Simulation summary

| Crystal | Space group | System | Functional | out-of-plane strain ε⊥ for the (001) orientation [%] |
|---|---|---|---|---|
| Sr3Ti2SnO9 | P4/mmm | +1.5% biaxial strain in the (001) plane | GGA-PBE | -0.854 |
| N4TiZr3 | P4/mmm, tetragonal | (001) biaxial strain, ε = -0.75% | GGA-PBE | 0.362 |
| NZr2 | P4_2/mnm, tetragonal | (001) biaxial strain, ε = -4.5% | GGA-PBEsol | 3.156 |
| defect chalcopyrite zinc indium selenide | - | (001) biaxial strain, ε = +1% | GGA-PBE | -0.962 |
| Al5As4Sb | I-4m2, tetragonal | (001) biaxial strain, ε = +0.5% | GGA-PBEsol | -0.518 |
| Ba2CuO5Tl | P4/mmm, tetragonal | (001) biaxial strain, ε = +1% | GGA-PBE | -0.993 |
| Mo2W5 | I4/mmm, tetragonal | (001) biaxial strain, ε = +1.2% | GGA-PBE | -0.841 |
| Cs2PbSnI6 | P4/m | -1% biaxial strain in the (001) plane | GGA-PBEsol | 0.477 |
| pentaniobium trisilicide | I4/mcm, tetragonal | (001) biaxial strain, ε = +2% | GGA-PBEsol | -1.399 |
| O8SiTiZr2 | I-4m2, tetragonal | (001) biaxial strain, ε = -1% | GGA-PBE | 0.705 |
| CoNi4Si10 | I4/mmm, tetragonal | (001) biaxial strain, ε = -2% | GGA-PBE | 2.938 |
| GaHgInTe4 | I-4, tetragonal | (001) biaxial strain, ε = +0.75% | GGA-PBE | -0.805 |